According to PBE, Zr2NiZnAl2 (space group C2/m, no. 12) (-3% biaxial strain parallel to (001)) has a density of states within about 0.2 eV of the Fermi level of 0.639 states/eV per atom, an energy relative to the unstrained cell of 21.27 meV/atom and a mean in-plane stress, positive in tension of -7.343 GPa.
According to PBE+D3(BJ), Au2InSnSb2 (space group R3m, no. 160) (+1.5% uniaxial deformation along [0001], cell otherwise fixed) has a density of states within about 0.2 eV of the Fermi level of 0.453 states/eV per atom.
According to PBE, C54 titanium disilicide (space group Fddd, no. 70) (at 4 GPa) has a density of states within about 0.2 eV of the Fermi level of 0.358 states/eV per atom.
According to PBEsol, WOS (space group Cmmm, no. 65) (+2% uniaxial deformation along [100], cell otherwise fixed) has a density of states within about 0.2 eV of the Fermi level of 0.338 states/eV per atom, an energy relative to the unstrained cell of 8.257 meV/atom and a uniaxial stress, positive in tension of 9.373 GPa.
At the r2SCAN+rVV10 level, SrZrC2I2 (space group Cm, no. 8) shows a density of states within about 0.2 eV of the Fermi level of 0.355 states/eV per atom.
At the PBE level, Cr2OSe (space group R-3m, no. 166) shows a density of states within about 0.2 eV of the Fermi level of 0.643 states/eV per atom, a mean Fermi velocity of 3.007 10⁵ m/s, a spin polarisation near the Fermi level of 57.14 % and a largest spin moment on one atom of 3.357 μB.
At the PBEsol level, HfTiN (space group Cmmm, no. 65) shows a density of states within about 0.2 eV of the Fermi level of 0.457 states/eV per atom.
At the PBE level, SnGe (space group P6_3/mmc, no. 194) shows a density of states within about 0.2 eV of the Fermi level of 0.520 states/eV per atom.
According to LDA, WTi2Se6 (space group C2/m, no. 12) has a density of states within about 0.2 eV of the Fermi level of 0.572 states/eV per atom.
According to revPBE, ZrTe (space group P-6m2) (+1.5% biaxial strain in the (0001) plane, other dimensions held) (remark: doubtful) has a density of states within about 0.2 eV of the Fermi level of 0.180 states/eV per atom.
According to r2SCAN, Ga2NP (space group R3m, no. 160) (at 9 GPa) has a density of states within about 0.2 eV of the Fermi level of 0.055 states/eV per atom.
At the r2SCAN level, Cu4Al3 (space group C2/m, no. 12) (-2% biaxial strain parallel to (001)) shows a density of states within about 0.2 eV of the Fermi level of 0.227 states/eV per atom, an energy relative to the unstrained cell of 5.858 meV/atom and a mean in-plane stress, positive in tension of -4.173 GPa.
According to PBEsol, AuCu3Sn4 (space group C2/m, no. 12) (+1.6% biaxial strain parallel to (001)) has a density of states within about 0.2 eV of the Fermi level of 0.328 states/eV per atom, an energy relative to the unstrained cell of 4.622 meV/atom and a mean in-plane stress, positive in tension of 2.293 GPa.
At the LDA level, CuSnO2 (space group P4mm, no. 99) (-2.4% biaxial strain parallel to (001)) (remark: doubtful) shows a density of states within about 0.2 eV of the Fermi level of 0.290 states/eV per atom.
According to r2SCAN, Hf4TiC2N3 (space group R3m, no. 160) (uniaxial strain ε = +0.75% along [0001]) has a density of states within about 0.2 eV of the Fermi level of 0.247 states/eV per atom, an energy relative to the unstrained cell of 0.930 meV/atom and a uniaxial stress, positive in tension of 3.346 GPa.
At the PBEsol level, Li2ScTa (space group Pmm2, no. 25) (uniaxial strain ε = +1.5% along [100]) (remark: doubtful: the average over energy may be far from the value at the Fermi level itself, and can even change the other way) shows a density of states within about 0.2 eV of the Fermi level of 0.797 states/eV per atom.
At the PBE level, Zr2OsCu (space group P4/mmm, no. 123) (uniaxial strain ε = +1.6% along [110]) (remark: doubtful: the differences between the cells may be largely numerical noise or rounding) shows a density of states within about 0.2 eV of the Fermi level of 0.811 states/eV per atom and a mean Fermi velocity of 3.226 10⁵ m/s.
According to RPBE, TaW (space group Cmmm, no. 65) (uniaxial strain ε = -1.5% along [100]) has a density of states within about 0.2 eV of the Fermi level of 0.756 states/eV per atom, a mean Fermi velocity of 6.300 10⁵ m/s, an energy relative to the unstrained cell of 2.357 meV/atom and a uniaxial stress, positive in tension of -3.236 GPa.
At the r2SCAN level, TiNi2Al (space group Fm-3m) shows a density of states within about 0.2 eV of the Fermi level of 0.817 states/eV per atom and a mean Fermi velocity of 3.241 10⁵ m/s.
According to PBE, YScPb (space group I4/mmm) has a density of states within about 0.2 eV of the Fermi level of 1.335 states/eV per atom, a shear modulus (Hill average) of 34.51 GPa, a Young's modulus (Hill average) of 86.81 GPa, an elastic constant C11 of 91.59 GPa, an elastic constant C12 of 47.43 GPa and an elastic constant C13 of 30.74 GPa.
At the r2SCAN level, InGaAsSb (space group R3m) (+2.4% biaxial strain in the (0001) plane) shows a density of states within about 0.2 eV of the Fermi level of 0.084 states/eV per atom.
According to r2SCAN, RuPtInSb (space group Cm, no. 8) (+1.2% biaxial strain parallel to (001)) has a density of states within about 0.2 eV of the Fermi level of 0.426 states/eV per atom, an energy relative to the unstrained cell of 4.298 meV/atom and a mean in-plane stress, positive in tension of 2.908 GPa.
According to rSCAN, Ti2CN (space group Pmm2, no. 25) (uniaxial strain ε = +1.6% along [010]) has a density of states within about 0.2 eV of the Fermi level of 0.650 states/eV per atom and a mean Fermi velocity of 2.465 10⁵ m/s.
According to PBEsol, ZrTiWC (space group P-6m2, no. 187) has a density of states within about 0.2 eV of the Fermi level of 0.832 states/eV per atom.
At the r2SCAN level, GeSiCSn (space group P3m1, no. 156) (uniaxial strain ε = +1.2% along [0001]) shows a density of states within about 0.2 eV of the Fermi level of 0.043 states/eV per atom.
At the PBEsol level, Ag3Au3Sn2 (space group R3m, no. 160) shows a density of states within about 0.2 eV of the Fermi level of 0.217 states/eV per atom.
At the optB88-vdW level, BiTaTe4 (space group P-6m2, no. 187) (uniaxial strain ε = -0.75% along [11-20]) shows a density of states within about 0.2 eV of the Fermi level of 0.889 states/eV per atom.
According to WC, NiCu2Al (space group R-3m, no. 166) has a density of states within about 0.2 eV of the Fermi level of 0.631 states/eV per atom and a mean Fermi velocity of 4.211 10⁵ m/s.
At the optB88-vdW level, Hf2TiVN4 (space group P4mm) shows a density of states within about 0.2 eV of the Fermi level of 0.517 states/eV per atom.
At the optB88-vdW level, Ta4VC5 (space group R-3m) (+1% biaxial strain in the (0001) plane) shows a density of states within about 0.2 eV of the Fermi level of 0.406 states/eV per atom.
According to PBE, a 2D slab of nickel selenide (isotropic in-plane strain of +4%) has a density of states within about 0.2 eV of the Fermi level of 1.157 states/eV per atom, an energy relative to the unstrained cell of 12.97 meV/atom and a mean in-plane stress, positive in tension of 1.448 N/m.
At the LDA level, a 2D slab of vanadium disulfide shows a density of states within about 0.2 eV of the Fermi level of 0.767 states/eV per atom.